| Compound | Space group | System | Theory | Remark | Result |
|---|---|---|---|---|---|
| InLaS$_2$ | #166 | - | DFT (r2SCAN) | without LO-TO splitting | highest Γ-point phonon frequency 238 cm^-1 |
| AsGa$_6$P$_4$Sb | #156 | - | DFT (r2SCAN) | - | lowest zone-centre optic mode frequency (negative when imaginary) 39.24 cm^-1; mean κ$_{lat}$ (T = 300 K) 24.97 W/(m·K); κ$_L$ perpendicular to c at 300 K 30.38 W/(m·K); orientation-averaged phonon thermal conductivity at 300 K for isotopically pure material 25.77 W/(m·K) |
| In2Al2P3As | R3m | +2% uniaxial strain along [0001] | DFT (PBEsol) | doubtful | static dielectric constant κ 12.9 |
| BiClS$_2$Sr | #12 | - | SevenNet-l3i5 (machine-learned potential) | - | volume per atom 29.7 Å3/atom |
| CaIn2Se4 | Fd-3m | - | DFT (LDA) | - | computed E$_{gap}$ 0.73 eV |
| La2Y2O4TeSe | Amm2 | - | SevenNet-l3i5 (machine-learned potential) | - | formation energy -3.01 eV atom⁻¹ |
| AgS$_4$YZr | #74 | - | DFT (PBEsol) | - | formation energy -1.48 eV atom⁻¹ |
| ScTa5 | P-62m | - | vdW-DF | - | density of electronic states g(E) within roughly 0.2 eV on either side of the Fermi level 1.298 states/eV per atom |